Calculated properties

Calculations on the etch step *RuO2 + *Cl → RuO2Cl(g) (the Ru is an adatom, and takes Cl from the terrace) on Ru(10$\bar{1}$0) with 1.1×10¹⁴ cm⁻² Cl adsorbed on the terrace (0.92 nm² cell) with r²SCAN+rVV10 (remark: not checked against measurements; its electronic state is in doubt; r2SCAN+rVV10's magnetism here may be an artefact) yield an activation barrier of 0.53 eV and a reverse barrier (from the adsorbed products) of 0.07 eV.
With RPBE//r²SCAN+rVV10, we obtain for the ligand transfer F* + CCl4 → Cl* + CFCl3, which hands Cl to a top Al atom (originally bonded to 2 O and 2 F) on a-Al$_{2}$O$_{3}$ with 7.2 F/nm² (1.11 nm² cell) (remark: r2SCAN+rVV10 missed its lab check on barriers; a higher saddle may lie on the way; a lower path may exist; one patch of a glass that a learned potential made; the saddle may be that of another motion; the surface is metastable, as it has a lower form) an activation barrier (from the adsorbed state) of 1.10 eV, a transition-state energy (relative to the separated reactants) of 1.28 eV, a reverse barrier (from the adsorbed products) of 0.96 eV and an overall barrier (largest rise from any state to a later one, desorption included) of 1.28 eV.
With HSE06-D3(BJ)//r²SCAN+rVV10 with a CCSD(T) cluster correction, we obtain for the etch step (*O)3Si(NH2) + HF(g) → (*O)3SiF + NH3(g) (HF replacing NH2, with a neighbouring group of the surface as the proton's relay) on α-cristobalite SiO2(101) with 4.9 NH2 per nm² (1.63 nm² cell) (remark: r2SCAN+rVV10 missed its lab check on barriers; the surface is metastable, as it has a lower form) an activation barrier (from the adsorbed state) of 1.29 eV, a transition-state energy (relative to the separated reactants) of 0.74 eV and a reverse barrier (from the adsorbed products) of 1.84 eV.
With HSE06-D3(BJ)//r²SCAN+rVV10, we obtain for the reaction GeCl2(g) + H* → GeHCl2* (insertion in a surface bond) at a surface Si atom on hydrogen-covered silicon (111) surface (1.15 nm² cell) (remark: not checked against measurements) an activation barrier (from the adsorbed state) of 1.09 eV, a transition-state energy (relative to the separated reactants) of 0.50 eV, a reverse barrier of 1.66 eV and an overall barrier (largest rise from any state to a later one) of 1.09 eV.
Calculations on the reaction O-H* + VOCl3 → O-VOCl2* + HCl (first ligand exchange) on m-HfO$_{2}$($\bar{1}$11) surface with mixed hydroxylation, 2.3 bridging and 2.3 terminal OH per nm² (1.31 nm² cell) with r²SCAN+rVV10 (remark: this method missed its lab check on barriers; a lower path may exist; the products lie above the transition state; the saddle covers only part of the step; the saddle may be that of another motion) yield an activation barrier (from the start of the path) of 0.11 eV and a transition-state energy (relative to the separated reactants) of -1.18 eV.
With rev-vdW-DF2//r²SCAN+rVV10, we obtain for the ligand transfer F* + SiHCl(CH3)2 → Cl* + SiHF(CH3)2, which hands Cl to a top Li atom (originally bonded to 5 F) on (100)-oriented LiF surface (1.18 nm² cell) (remark: r2SCAN+rVV10 missed its lab check on barriers; the saddle covers only part of the step) an activation barrier (from the adsorbed state) of 0.96 eV, a transition-state energy (relative to the separated reactants) of 0.68 eV and a reverse barrier (from the adsorbed products) of 0.14 eV.
With PBE0-D3(BJ) on r²SCAN+rVV10 geometries, we obtain for the reaction Si-H + NH3 → Si-NH2 + H2 of one molecule with one Si-H bond in a-Si:H with C_H = 10 at.% (simulation cell: H$_{12}$Si$_{108}$) (at the bond with the lowest transition state found) (remark: barely checked against measurements; a learned potential made the glass; probably about 0.2 eV too low, to judge by coupled cluster on molecules) an activation barrier (from the molecule's lowest state beside the bond) of 0.72 eV.
With r²SCAN+rVV10, we obtain for the reaction N2H4(g) + C2H5* → N2H3* + C2H6(g) (exchange with a surface group; the molecule's H atom bonds to the surface group's C atom, and the rest of the molecule stays on the surface) at a surface Ga atom on otherwise H-terminated GaN(0001) (H on three top atoms in four, a neighbouring Ga bears H, 1.05 nm² cell) (remark: not checked against measurements; the barrier may be largely the molecule's release from another site) an activation barrier (from the adsorbed state) of 1.50 eV, a transition-state energy (relative to the separated reactants) of -0.46 eV and a reverse barrier (from the adsorbed products) of 0.28 eV.